bilayer of GaSe-type Ga2SSe (S-Ga-Ga-Se from the bottom) on GaSe midway between AbbA BaaB and AbbA CbbC stacking, sites lettered from the bottom, anions in capitals, strained to a common lattice by LDA (remark: not checked against measurements) -> E_rel vs. AbbA BaaB stacking 13.83 meV per unit cell, distance from the top atomic plane of the lower layer to the bottom atomic plane of the upper layer 3.189 Å, Δφ (electrostatic potential in vacuum, above minus below) 208.3 mV